compound  system  theory  remark  lowest unoccupied orbital energy ε_LUMO of the slab relative to E_vac (post-step, any volatile product removed) [eV]
low-cristobalite SiO2(101) surface with 4.9 Cl per 100 Å²  etch step (*O)3SiCl + HF(g) → (*O)3SiF + HCl(g) (HF replacing Cl), lateral cell size: 1.63 nm²  HSE06-D3(BJ)//r2SCAN+rVV10  -  -1.57
Si(110), with one H on each top Si atom  etch step (*Si)(*SiH)2SiH + H2O(g) → (*Si)(*SiH)2Si(OH) + H2(g) (H2O replacing H), 1.25 nm² cell  r2SCAN+rVV10  its k-points omit Γ, so the gap may be too wide  -3.31